Calculated properties

At the r2SCAN ΔSCF level, an O atom (neighbours In at 2.11 Å (which has 5 O), In at 2.18 Å (5 O), In at 2.19 Å (5 O), In at 2.25 Å (6 O)) in amorphous In-Ga-Zn oxide (In:Ga:Zn = 10:1:1) (defect-free, quenched sample 7) (remark: not checked against measurements; a learned potential made the glass) shows an O 1s binding energy relative to the average for oxygen in the defect-free film of -0.11 eV.